Calculated properties

When OH adsorbed on the Al-terminated NiAl(100) surface is calculated with RPBE//rev-vdW-DF2 (remark: the same calculation in rev-vdW-DF2 missed its lab check), the formation energy (against H2O(g) and H2(g)) is -1.51 eV.
When AlCl2 adsorbed on the Rh (100) facet is calculated with r2SCAN+rVV10//rev-vdW-DF2 (remark: the same calculation in rev-vdW-DF2 missed its lab check; some starts fell apart, so it may be short-lived), the formation energy (against Al(s), HCl(g) and H2(g)) is -4.66 eV.
When a Ge vacancy near the SiO2/strained Si0.5Ge0.5(001) interface (in-plane lattice parameter of Si) (9.1 Å deep on the Si0.5Ge0.5 side of interface 2, site with 2 Ge and 2 Si bonds, EF = E_VBM(Si0.5Ge0.5), μ from Ge) is calculated with DFT-HSE06 (remark: one site in one model; a nearby site is lower; a lower state of another sort isn't counted; not converged with the cell's size; not checked against measurements), the formation energy (charge -2) is 4.10 eV.
We ran optB88-vdW//rev-vdW-DF2 on cyclo[CCCH2CCHCHCHCH] adsorbed on Al/Cu-terminated θ-CuAl2(101) (remark: the same calculation in rev-vdW-DF2 missed its lab check) and found that its formation energy (against CH4(g) and H2(g)) is 10.24 eV.
We ran RPBE//rev-vdW-DF2 on OH adsorbed on Mo(110) already carrying 7.1 CO adsorbates per square nanometre (supercell area of 1.12 nm²) (remark: the same calculation in rev-vdW-DF2 missed its lab check on clean surfaces) and found that its formation energy (against H2O(g) and H2(g)) is -0.83 eV and its change in adsorption energy from the clean surface (positive if weaker) is 0.05 eV.
We ran RPBE//rev-vdW-DF2 on RuO(cymene) adsorbed on Ru(10-11) (cymene: p-cymene) (remark: the same calculation in rev-vdW-DF2 missed its lab check; an adsorbate's ring lies on the surface, and has nearly left its metal) and found that its formation energy (against Ru(s), CH4(g), H2O(g) and H2(g)) is 10.55 eV.
When cyclo[CCCHCHCHCH] adsorbed on Ir(100) is calculated with r2SCAN+rVV10//rev-vdW-DF2 (remark: the same calculation in rev-vdW-DF2 missed its lab check), the formation energy (against CH4(g) and H2(g)) is 5.51 eV.
We ran r2SCAN+rVV10//rev-vdW-DF2 on SiH3SiH2SiH2 on iPr-dad-precovered Ni/Si-terminated NiSi(111) (0.6 iPr-dad/nm²) (1.54 nm² cell, iPr-dad: 1,4-diisopropyl-1,4-diazabutadiene) (remark: the same calculation in rev-vdW-DF2 missed its lab check on clean surfaces) and found that its formation energy (against SiH4(g) and H2(g)) is -1.26 eV.
When indium vacancy near the Al2O3/In0.5Ga0.5As(110) interface (2.6 Å into the In0.5Ga0.5As from interface 2, the lower (110) face of In0.5Ga0.5As against Al2O3, at a site bonded to 4 As, Fermi level at the VBM of In0.5Ga0.5As, against tetragonal In) is calculated with DFT-r2SCAN (remark: one site in one model; includes a wider rearrangement of the stack; the defect moves or rebonds away from this site; not converged with the cell's size; an unsure charge correction; not checked against measurements), the formation energy (charge -1) is 1.16 eV.
We ran DFT-HSE06 on an O vacancy near the interface of a ZrO2 and SiO2 bilayer on Si(001), ZrO2 outermost (0.8 Å into the amorphous SiO2 from interface 3, the second interface of SiO2 with ZrO2, at a site bonded to 1 Si + 2 Zr, Fermi level at the VBM of Si, against O2 molecules) (remark: one site in one model; not converged with the cell's size; not checked against measurements) and found that its formation energy (charge +2) is 5.21 eV.
We ran optB88-vdW//rev-vdW-DF2 on Al(C2H5)3I adsorbed on the Al/Cu-terminated (001) surface of η2-CuAl, indexed with b < c < a (remark: the same calculation in rev-vdW-DF2 missed its lab check) and found that its formation energy (against Al(s), CH4(g), HI(g) and H2(g)) is 0.93 eV.
When an O vacancy near the interface of a HfO2 and SiO2 bilayer on Si(110), HfO2 outermost (1.2 Å into the amorphous SiO2 from interface 1, the upper (110) face of Si against SiO2, at a site bonded to 2 Si, Fermi level at the VBM of Si, against O2 molecules) is calculated with DFT-HSE06 (remark: one site in one model; the defect moves or rebonds away from this site; not checked against measurements), the formation energy (charge 0) is 5.06 eV.
We ran r2SCAN+rVV10//rev-vdW-DF2 on SiH2I adsorbed on Si-terminated MnP-type RhSi(011) (axes b < a < c) precovered with 4.4 PF3 per nm² (supercell area of 1.58 nm²) (remark: the same calculation in rev-vdW-DF2 missed its lab check on clean surfaces) and found that its formation energy (against SiH4(g), HI(g) and H2(g)) is -1.21 eV and its change in adsorption energy from the clean surface (positive if weaker) is 1.27 eV.
We ran RPBE//rev-vdW-DF2 on Ru(acac)2(CO) adsorbed on Al/Ru-terminated RuAl(110) (acac: acetylacetonate) (remark: the same calculation in rev-vdW-DF2 missed its lab check) and found that its formation energy (against Ru(s), CH4(g), H2O(g) and H2(g)) is 14.79 eV.
We ran DFT-HSE06 on interstitial H near the SiO2/Si0.75Ge0.25(110) interface, with the Si0.75Ge0.25 strained to Si (4.3 Å into the amorphous SiO2 from interface 1, bonded to 1 Si at charge +1, bonded to 1 Si at charge -1, Fermi level at the VBM of Si0.75Ge0.25, against H2 molecules) (remark: one site in one model; not checked against measurements) and found that its formation energy (charge 0) is 2.33 eV.
When AlFI3* on Al-terminated D0₂₃ (tI16) ZrAl3(110) is calculated with r2SCAN+rVV10//rev-vdW-DF2 (remark: the same calculation in rev-vdW-DF2 missed its lab check; some starts fell apart, so it may be short-lived), the formation energy (against Al(s), HF(g), HI(g) and H2(g)) is -6.73 eV.
We ran RPBE//rev-vdW-DF2 on HfH(cyclo[CCHCHCHCH])CpCl adsorbed on Hf/N-terminated HfN(100) (remark: the same calculation in rev-vdW-DF2 missed its lab check) and found that its formation energy (against Hf(s), CH4(g), HCl(g) and H2(g)) is 8.64 eV.
We ran DFT-r2SCAN on O at an interstitial site in amorphous In-Ga-Zn oxide (In:Ga:Zn = 2:1:1 at. ratio) (site hosting a peroxo group at defect charge 0, one O neighboring Ga at 2.05 Å and In at 2.49 and 2.60 Å, its partner In at 2.15 and 2.21 Å, Fermi level at the bottom of the conduction band, with respect to 1/2 O2) (remark: a learned potential made the glass; not checked against measurements, and a related check on crystals missed; a single hole may be bound too weakly; one site in one model; a lower form of another sort isn't counted) and found that its formation energy (charge -1) is 0.46 eV.
When atomic H adsorbed on δ-Ni2Si(100) (indexed with b < a < c, Ni termination) pre-dosed to 5.7 SiCl per nm² (supercell area of 1.05 nm²) is calculated with optB88-vdW//rev-vdW-DF2 (remark: the same calculation in rev-vdW-DF2 missed its lab check on clean surfaces), the formation energy (against H2(g)) is -0.19 eV and the change in adsorption energy from the clean surface (positive if weaker) is 0.02 eV.
We ran DFT-r2SCAN on interstitial O near the interface of SiO2 on the polar faces of 4H-SiC (model 3) (2.8 Å into the amorphous SiO2 from interface 1, the Si face, (0001), of 4H-SiC against SiO2, bonded to 2 Si at charge 0, bonded to 2 Si at charge -2, Fermi level at the VBM of 4H-SiC, against O2 molecules) (remark: one site in one model; not checked against measurements) and found that its formation energy (charge -1) is 2.37 eV and its formation energy (charge -2) is 3.93 eV.
When F_i in a-InGaZnO4 (site where it relaxes to a fluoride ion in the -1 charge state, d(F–Zn) = 1.98, 2.10, 2.28 Å, EF = EC, μ_F = ½E(F2)) is calculated with DFT-HSE06 (remark: a learned potential made the glass; not checked against measurements; one site in one model), the formation energy (charge -1) is -3.43 eV.
When Co(tmeda)Cl adsorbed on Co/Si-terminated CoSi2(110) (tmeda: tetramethylethylenediamine) is calculated with RPBE//rev-vdW-DF2 (remark: the same calculation in rev-vdW-DF2 missed its lab check; some starts fell apart, so it may be short-lived), the formation energy (against Co(s), CH4(g), NH3(g), HCl(g) and H2(g)) is 6.45 eV.
We ran DFT-HSE06 on F_i near the a-HfO2/a-In3GaZn2O8 interface (0.6 Å into the amorphous HfO2 from interface 2, bonded to 1 Hf at charge +1, bonded to 2 Hf at charge -1, Fermi level at the VBM of amorphous In3GaZn2O8, against F2 molecules) (remark: one site in one model; includes a wider rearrangement of the stack; not converged with the cell's size; not checked against measurements) and found that its formation energy (charge 0) is -0.84 eV and its formation energy (charge -1) is 0.21 eV.
When SiH3SiH2 on Ru/Si-terminated RuSi(110) (CsCl type) with 14.4 F/nm² precoverage (supercell area of 0.97 nm²) is calculated with rev-vdW-DF2 (remark: this method missed its lab check on clean surfaces; the surface itself rearranges; the layer rearranges into a lower form than its reference; an adsorbed state may be short-lived; the search may have missed a lower arrangement of the layer; may include a further rebuilding of the surface; the layer is metastable), the formation energy (against SiH4(g) and H2(g)) is 0.14 eV.